First-principles data

InN, Fe in an interstitial position, charge state +2, 4 unpaired electrons
functional: DFT-r2SCAN
on-site force constant of Fe (softest direction): 8.2 eV/Å²
on-site force constant of Fe (intermediate direction): 15.8 eV/Å²
on-site force constant of Fe (stiffest direction): 15.8 eV/Å²

zinc-blende Ge0.5Si0.5, Fe atom occupying a Si lattice site, ordered cell, defect charge -2, 2S = 4
functional: DFT-r2SCAN
on-site force constant of Fe (softest direction): 10.3 eV/Å²
on-site force constant of Fe (intermediate direction): 10.9 eV/Å²
on-site force constant of Fe (stiffest direction): 10.9 eV/Å²